How well do first-principles methods describe Pu2C3-type Th2C3?

### Band gap
| source | value | notes |
|---|---|---|
| experiment | 0 eV | a metal, no gap |
| r2SCAN | 0.00 eV | calculated |
| PBEsol | 0.00 eV | calculated |